cubic trisilicon tetranitride
functional: SCAN
remark: doubtful: it includes the strain energy of another functional's geometry
energy relative to the P63/m structure: 160.1 meV/atom

spinel trigermanium tetranitride
functional: revTPSS
energy relative to the P63/m structure: -7.30 meV/atom